Formula  Case  Method  d<sub>min</sub>(N_ads-Si_surf) [angstrom]
HNEtMe adsorbed on bare CoSi2(111), ending in a Si-Co-Si trilayer  coverage 0.91 per nm², intact  rev-vdW-DF2  1.99